Computed values

[r2SCAN+U] Li2CrReO6 (R3): largest local moment = 2.29 μ_B, μ_0M_s = 0.00 T, energy of the lowest non-ferromagnetic order relative to the ferromagnetic state = -26 meV per magnetic atom